DFT results

## fcc Cu bicrystal with substitutional P at its Σ5 (310)[001] symmetric tilt boundary, boundary area 0.20 nm² per phosphorus atom, laterally clamped tension normal to the boundary at 0 K, bicrystal with 40 sites, least width 3.6 Å, boundary spacing 12 Å, clean bicrystal length as gauge length, tension counted positive
r2SCAN results
normal traction at 0% strain: 0.9 GPa
normal traction at 3% strain: 6.0 GPa
normal traction at 6% strain: 9.8 GPa
normal traction at 9% strain: 12.2 GPa
normal traction at 9.75% strain: 12.0 GPa
normal traction at 10.5% strain: 9.8 GPa